Calculations on CHD* on Ru(0001) (chd: 1,3-cyclohexadiene) with detailed balance with unit sticking on optB88-vdW//rev-vdW-DF2 (remark: the same calculation in rev-vdW-DF2 missed its lab check on binding energies) yield a desorption rate constant at 200 °C, log10(k/s⁻¹) of -6.4, a desorption rate constant at 300 °C, log10(k/s⁻¹) of -2.1 and a desorption rate constant at 400 °C, log10(k/s⁻¹) of 0.8. Calculations on Al(CH3)2Cl adsorbed at the Al-terminated γ-TiAl(110) surface with detailed balance with unit sticking on rev-vdW-DF2 (remark: this method missed its lab check on binding energies) yield a desorption rate constant at 200 °C, log10(k/s⁻¹) of 4.7, a desorption rate constant at 300 °C, log10(k/s⁻¹) of 7.0 and a desorption rate constant at 400 °C, log10(k/s⁻¹) of 8.5. Calculations on MoOCl2* on Mo(321) with detailed balance with unit sticking on RPBE//rev-vdW-DF2 (remark: the same calculation in rev-vdW-DF2 missed its lab check on binding energies; some starts fell apart, so it may be short-lived) yield a desorption rate constant at 200 °C, log10(k/s⁻¹) of -27.4, a desorption rate constant at 300 °C, log10(k/s⁻¹) of -19.3 and a desorption rate constant at 400 °C, log10(k/s⁻¹) of -13.7. With detailed balance with unit sticking on r2SCAN+rVV10//rev-vdW-DF2, we obtain for CH3CH2CH3 adsorbed on Si-terminated tetragonal MoSi2(112) (remark: the same calculation in rev-vdW-DF2 missed its lab check on binding energies) a desorption rate constant at 200 °C, log10(k/s⁻¹) of 12.0, a desorption rate constant at 300 °C, log10(k/s⁻¹) of 12.5 and a desorption rate constant at 400 °C, log10(k/s⁻¹) of 12.7. Calculations on Al/Ni-terminated NiAl(110) with adsorbed AlH2F with detailed balance with unit sticking on optB88-vdW//rev-vdW-DF2 (remark: the same calculation in rev-vdW-DF2 missed its lab check on binding energies) yield a desorption rate constant at 200 °C, log10(k/s⁻¹) of -2.7, a desorption rate constant at 300 °C, log10(k/s⁻¹) of 0.7 and a desorption rate constant at 400 °C, log10(k/s⁻¹) of 3.1. With detailed balance with unit sticking on rev-vdW-DF2, we obtain for NH3 adsorbed on the (111) facet of CoSi2 with Si as the terminating layer (remark: this method missed its lab check on binding energies) a desorption rate constant at 200 °C, log10(k/s⁻¹) of 7.2, a desorption rate constant at 300 °C, log10(k/s⁻¹) of 8.6 and a desorption rate constant at 400 °C, log10(k/s⁻¹) of 9.6. With detailed balance with unit sticking on optB88-vdW//rev-vdW-DF2, we obtain for Al(CH3)2I adsorbed on Al-terminated Al3Ta(110) (remark: the same calculation in rev-vdW-DF2 missed its lab check on binding energies; some starts fell apart, so it may be short-lived) a desorption rate constant at 200 °C, log10(k/s⁻¹) of 2.0, a desorption rate constant at 300 °C, log10(k/s⁻¹) of 4.8 and a desorption rate constant at 400 °C, log10(k/s⁻¹) of 6.7. With detailed balance with unit sticking on optB88-vdW//rev-vdW-DF2, we obtain for PF3* on Rh(211) (remark: the same calculation in rev-vdW-DF2 missed its lab check on binding energies) a desorption rate constant at 200 °C, log10(k/s⁻¹) of -2.3, a desorption rate constant at 300 °C, log10(k/s⁻¹) of 0.9 and a desorption rate constant at 400 °C, log10(k/s⁻¹) of 3.1. With detailed balance with unit sticking on rev-vdW-DF2, we obtain for HiPr-amd adsorbed on Ni/Si-terminated NiSi(111) (HiPr-amd: N,N'-diisopropylacetamidine) (remark: this method missed its lab check on binding energies) a desorption rate constant at 200 °C, log10(k/s⁻¹) of -3.4, a desorption rate constant at 300 °C, log10(k/s⁻¹) of 0.8 and a desorption rate constant at 400 °C, log10(k/s⁻¹) of 3.7. Calculations on CH2NH* on Ir(111) with detailed balance with unit sticking on rev-vdW-DF2 (remark: this method missed its lab check on binding energies) yield a desorption rate constant at 200 °C, log10(k/s⁻¹) of -1.3, a desorption rate constant at 300 °C, log10(k/s⁻¹) of 2.0 and a desorption rate constant at 400 °C, log10(k/s⁻¹) of 4.4. With detailed balance with unit sticking on r2SCAN+rVV10//rev-vdW-DF2, we obtain for adsorbed SiCl4 on Si–Ti-terminated C54-TiSi2(131) (lattice constants ordered a < b < c) (remark: the same calculation in rev-vdW-DF2 missed its lab check on binding energies) a desorption rate constant at 200 °C, log10(k/s⁻¹) of 7.6, a desorption rate constant at 300 °C, log10(k/s⁻¹) of 9.0 and a desorption rate constant at 400 °C, log10(k/s⁻¹) of 9.9. Calculations on SiClF3 adsorbed on Si-terminated Mo3Si(110) with detailed balance with unit sticking on r2SCAN+rVV10//rev-vdW-DF2 (remark: the same calculation in rev-vdW-DF2 missed its lab check on binding energies) yield a desorption rate constant at 200 °C, log10(k/s⁻¹) of 12.7, a desorption rate constant at 300 °C, log10(k/s⁻¹) of 13.1 and a desorption rate constant at 400 °C, log10(k/s⁻¹) of 13.4.